DFT results

I4/mmm TiGa3(001) on Cmcm Sr3Sn2O7(100) by r2SCAN+rVV10 with HSE06 band edges (remark: this method failed a lab check: a barrier's change between two metals on one substrate) => barrier height ΦBn 0.87 eV, barrier height ΦBp 3.26 eV
K2SnCl6 (110) contacted by NiS (02-21) by r2SCAN+rVV10 with HSE06 band edges (remark: this method failed a lab check: a barrier's change between two metals on one substrate) => barrier height ΦBn 0.35 eV, barrier height ΦBp 3.34 eV
PbO (100) contacted by AuZn (100) by r2SCAN+rVV10 with HSE06 band edges (remark: this method failed a lab check: a barrier's change between two metals on one substrate) => barrier height ΦBn 1.25 eV, barrier height ΦBp 1.65 eV
C2/m Ni3Sn4(100) on Cmcm Ta3N5(001) by r2SCAN+rVV10 with HSE06 band edges (remark: this method failed a lab check: a barrier's change between two metals on one substrate) => barrier height ΦBn 0.38 eV, barrier height ΦBp 1.85 eV
Ba2La2O5/GaN gate stack by r2SCAN with hybrid band edges (remark: a learned potential made the glass; this method failed a lab check: barrier for electrons) => conduction band offset (CBO, Ba2La2O5 relative to GaN) 1.217 eV
TiSi on AlGaAs2 (001) by r2SCAN with HSE06 band edges (remark: this method failed a lab check: a barrier's change between two contacts on one III–V crystal; this method failed a lab check: a barrier's change between two nitrides or other such compounds on Si or Ge) => barrier height ΦBn 0.70 eV, barrier height ΦBp 1.04 eV
Er0.7Si0.3O1.65/single-layer WS2 gate stack by r2SCAN with hybrid band edges (remark: a learned potential made the glass; this method failed its lab check; 4f levels left out) => conduction band offset (CBO, Er0.7Si0.3O1.65 relative to WS2) 2.783 eV, valence band offset (VBO, barrier for holes) 1.609 eV
TiSi2 on Si (100), with interfacial Au by r2SCAN with HSE06 band edges (remark: this method failed its lab check) => barrier height ΦBn 0.58 eV, barrier height ΦBp 0.54 eV
TiO2/InGaSb2 gate stack by r2SCAN with hybrid band edges (remark: a learned potential made the glass; this method failed its lab check) => conduction band offset (CBO, TiO2 relative to InGaSb2) 1.469 eV, valence band offset (VBO, barrier for holes) 3.071 eV
P-31m Ta2N(10-10) on P63mc AlN(11-20) by r2SCAN+rVV10 with HSE06 band edges (remark: this method failed a lab check: a barrier's change between two metals on one substrate) => barrier height ΦBn 2.92 eV, barrier height ΦBp 2.73 eV
TiRh3 on AlGaAs2 (110) by r2SCAN with HSE06 band edges (remark: this method failed its lab check) => barrier height ΦBn 0.89 eV, barrier height ΦBp 0.85 eV
NiGe(212)/Ge(001) contact with Sn dopant atoms on interfacial Ge sites, 1.55×10¹⁴ per cm² by DFT (r2SCAN) (remark: the Fermi level reaches a band edge; an idealized interface; this method failed its lab check) => electron barrier height 0.33 eV, hole Schottky barrier height 0.03 eV
Pt on β-Ga2O3 (100) by r2SCAN with HSE06 band edges (remark: this method failed its lab check) => barrier height ΦBn 1.11 eV, barrier height ΦBp 3.07 eV [experiment: Pt on Ga2O3 (β): Schottky barrier for electrons = 1.59 eV (single crystal, (010) face, 300 K, C-V)]
YZn on β-Ga2O3 (100) by r2SCAN with HSE06 band edges (remark: this method failed its lab check) => barrier height ΦBn 0.00 eV, barrier height ΦBp 4.18 eV
La2Zr2O7 (110) contacted by ZrB12 (110) by r2SCAN+rVV10 with HSE06 band edges (remark: this method failed a lab check: a barrier's change between two metals on one substrate) => barrier height ΦBn 2.19 eV, barrier height ΦBp 3.36 eV
LaB6 on InGaP2 (110) by r2SCAN with HSE06 band edges (remark: this method failed its lab check) => barrier height ΦBn 0.58 eV, barrier height ΦBp 1.15 eV
Fm-3m Ag(100) on F-43m CdSe(100) by r2SCAN+rVV10 with HSE06 band edges (remark: this method failed a lab check: a barrier's change between two metals on one substrate) => barrier height ΦBn 0.00 eV, barrier height ΦBp 1.39 eV [experiment: Ag on CdSe: Schottky barrier for electrons = 0.43 eV (300 K, n-type)]
interfacial Pt_Ti in TiN(001)/Si(001), 1.35×10¹⁴ per cm² by DFT (r2SCAN) (remark: an idealized interface; this method failed its lab check) => electron barrier height 0.68 eV, hole Schottky barrier height 0.10 eV
P3112 V6C5(0001) on Pnma ScAlO3(110) by r2SCAN+rVV10 with HSE06 band edges (remark: this method failed a lab check: a barrier's change between two metals on one substrate) => barrier height ΦBn 2.96 eV, barrier height ΦBp 3.58 eV
film of Ni (111) on BaSO4 (001) by r2SCAN+rVV10 with HSE06 band edges => barrier height ΦBn 3.99 eV
La2Zr2O7 (110) contacted by Al (110) by r2SCAN+rVV10 with HSE06 band edges (remark: this method failed a lab check: a barrier's change between two metals on one substrate) => barrier height ΦBn 1.07 eV, barrier height ΦBp 4.47 eV
Ru2Si on Si (111), with interfacial C by r2SCAN with HSE06 band edges (remark: this method failed its lab check) => barrier height ΦBn 0.72 eV, barrier height ΦBp 0.40 eV
HfO2 (010) (Pbca) contacted by Ta3Al2C (100) by r2SCAN+rVV10 with HSE06 band edges (remark: this method failed a lab check: a barrier's change between two metals on one substrate) => barrier height ΦBn 1.37 eV, barrier height ΦBp 4.64 eV
NbPtSi on 4H-SiC(0001) by r2SCAN with HSE06 band edges (remark: this method failed its lab check) => barrier height ΦBn 1.55 eV, barrier height ΦBp 1.58 eV